At the vdW-DF-cx level, the (110) surface of Ca2Au3Al4Si2 [Cmmm] (8.1 Å film) shows a density of states within about 0.2 eV of the Fermi energy of 0.417 states/eV per atom.

According to r2SCAN+SOC, the (110) facet of Ba1 In1 Sr1 [F-43m] (film 5.8 angstroms in thickness) has a density of states within about 0.2 eV of the Fermi energy of 1.659 states/eV per atom.

According to r2SCAN, the (110) facet of Ir5 Mo1 V4 [P4/mmm] (film 7.7 angstroms in thickness) has a density of states within about 0.2 eV of the Fermi energy of 1.115 states/eV per atom.

According to r2SCAN, the (010) surface of Fe3B4 [Immm] (4.4 Å film) has a density of states within about 0.2 eV of the Fermi energy of 0.507 states/eV per atom, a spin polarization near the Fermi level of -61.98 % and a maximum atom-resolved spin moment of 2.136 Bohr magnetons.

At the r2SCAN+SOC level, the (110) surface of ScAuCuGa [F-43m] (4.5 Å film) shows a density of states within about 0.2 eV of the Fermi energy of 0.446 states/eV per atom.

At the r2SCAN+SOC level, Al1 Ni2 Tm2 [Immm] shows a density of states within about 0.2 eV of the Fermi energy of 1.572 states/eV per atom, a maximum atom-resolved spin moment of 1.550 Bohr magnetons and a max. abs. orbital moment on a single atom of 0.855 Bohr magnetons.

According to r2SCAN+rVV10, the (010) facet of sodium nickel oxide [Pmmn] (film 11.3 angstroms in thickness) (remark: doubtful: a missing or small moment may come from starting with too little spin, or none) has a density of states within about 0.2 eV of the Fermi energy of 0.245 states/eV per atom.

At the TM level, the (001) facet of In1 Sn2 [I4/mmm] (film 14.7 angstroms in thickness) (remark: doubtful: the cell isn't fully relaxed) shows a density of states within about 0.2 eV of the Fermi energy of 0.594 states/eV per atom.

At the r2SCAN level, the (0001) facet of Au2 Ga2 Sb1 [P6₃/mmc] (film 19.2 angstroms in thickness) (remark: doubtful) shows a density of states within about 0.2 eV of the Fermi energy of 0.256 states/eV per atom.

According to MGGAC, the (11-20) facet of Al1 Au1 Ti1 [P6₃/mmc] (film 4.4 angstroms in thickness) has a density of states within about 0.2 eV of the Fermi energy of 1.071 states/eV per atom.

According to MS-B86bl, a 2D form of Se5 V1 [Cmcm] (1L) (remark: doubtful: the k-mesh, or the interpolation on it, may be too coarse) has a density of states within about 0.2 eV of the Fermi energy of 0.108 states/eV per atom.

According to r2SCAN, the (010) surface of WAs2 [Cmc21] (17.6 Å film) has a density of states within about 0.2 eV of the Fermi energy of 0.290 states/eV per atom.